Simulation summary

Boltzmann transport at a constant relaxation time (r²SCAN's bands fitted to HSE06's, with spin-orbit coupling) gives PbGeO3 (R-3) (temperature: 900, bands: hse06, doping: 21) a S (n-type, 10²¹ cm⁻³, 900 K, constant τ) of -145 μV/K, a conductivity effective mass m*$_c$ at 900 K for an electron concentration of 10²¹ cm⁻³ of 1.16 m0, a N$_v$*K* (n-type, n = 10²¹ cm⁻³, T = 900 K) of 2.2, a doping-optimized n-type power factor at 900 K for a 10 fs scattering time of 53.2 μW/(cm K²), a peak thermoelectric power factor (PF) for electrons along the most favorable axis at 900 K with a constant relaxation time of 10 fs of 68.0 μW/(cm K²) and an n-type PF_best/PF_worst at 900 K and the optimal doping for the best axis of 2.9.